We ran PBEsol0 on N on the O site in Cu₂O₂Sr in No. 141 (25% N doping) and found that its theoretical gap between filled and empty levels is 1.447 eV, its net spin moment of the cell is 0.999 μB and its largest spin moment on one atom is 0.399 μB.